formula	symmetry	system	method	remark	result
As4Se3S3	P31m	(0001) surface	r2SCAN+rVV10	may be polar	surface energy 0.27 J/m2
VW	Pm-3m	(1 1 0) slab	r2SCAN	-	work function 4.88 eV
Ti2B	I4/mcm	compare: mixture	PBEsol	-	volume in PBEsol 12.30 Å³ per atom; formation energy in PBEsol -0.433 eV per atom
CuTiS2	P63/mmc	-	r2SCAN+rVV10	the magnetic order is undecided	largest atomic moment 0.70 μB; magnetisation 0.19 T; size of the spin polarisation at Fermi level 18 %; lead of parallel spins over the best other order 0.0 meV per magnetic atom